HSE06 hybrid DFT gives CsKUBr6 (space group F-43m, no. 216) (remark: doubtful: it includes the strain energy of another functional's geometry) an energy of mixing from Cs2UBr6 and K2UBr6 in the Fm-3m structure of 2.031 meV/atom.